compound; symmetry; system; functional; remark; E_form [eV]
Mn₃WO₆; R3; neutral Mn vacancy defect (site 1 of 3), 40-atom host supercell, chemical potentials taken from the elemental phases; r²SCAN; -; 2.6
GaAl2As3; Cmc21; neutral Ga vacancy, 72-atom cell, from the pure elements; r2SCAN+D4; doubtful: it includes the strain energy of another functional's geometry; 4.2
Hf₂V₃Rh; R-3m; neutral vanadium vacancy defect, 24-atom host supercell, chemical potentials taken from the elemental phases; PBEsol; -; 2.8
Sr3Ni3Ga4; R3m; neutral O interstitial, 30-atom cell, from the pure elements; SCAN+rVV10; doubtful: it includes the strain energy of another functional's geometry; -3.9
InAl7PAs7; Cm; neutral Al vacancy (site 1 of 5), 32-atom cell, from the pure elements; PBEsol; -; 3.8
K₂SrZn₂S₄; C2/m; neutral K vacancy defect, 27-atom host supercell, chemical potentials taken from the elemental phases; r²SCAN; -; 3.6
Ti7Al6; R-3m; neutral Ti vacancy (6-fold site), 52-atom cell, Al-rich; SevenNet-0 (machine-learned potential); -; 0.1
H₈CdCuO₄Cl₄; P-1; neutral native Cd interstitial, 36-atom host supercell, chemical potentials taken from the elemental phases; PBEsol; -; -1.1